First-principles data

| Crystal | Space group | Method | Formation enthalpy [eV atom⁻¹] |
|---|---|---|---|
| MgScCu2Ga2 | P-3m1 | BEEF-vdW | -0.35 |
| Mg4Co3PtSb4 | P-43m | DFT (r2SCAN) | -0.28 |
| SrCaS2 | R-3m | DFT-PBEsol | -2.19 |
| HgSn2ZnS4 | C2/m | hybrid DFT (HSE06) | -0.37 |